HfOsSi (Ima2) was studied in r2SCAN, from the optical spectrum, where its Drude plasma energy ħω_p equals 2.49 eV.